With LAK on r2SCAN geometries, we obtain for a Zn atom (bonded to 4 O; to 5 O without the defect; 2.59 Å from the defect) at an O vacancy holding one H (charge +1; as H on metal; the missing O was bonded to 1 In and 3 Zn; nearest metals Zn at 1.8 Å, Zn at 2.0 Å, In at 2.2 Å, Zn at 2.6 Å and Ga at 3.3 Å) in amorphous-phase InGaZnO4 (remark: such values missed their lab check; a learned potential made the glass; the sign means little, as η is near 1) a ⁶⁷Zn quadrupole coupling C_Q (eQV_zz/h) of -23.8 MHz.